According to r2SCAN on r2SCAN+rVV10 geometries, a surface Ge atom (bonded to 2 Ge, and to O of the adsorbate; 0.1 Å above the adsorbate-free surface's top heavy atom) beside reacted H2O2 (split into OH (on Ge and Si) and OH (on Si)) on bare Si0.5Ge0.5(100), with buckled dimers (p(2×2)) (coverage 0.82 per nm²) (remark: one random arrangement of the alloy; other products may be lower) has a Bader charge on Ge in the ground state of 0.44 e and a Bader charge on core-ionised Ge, counting the hole's positive charge of 0.33 e.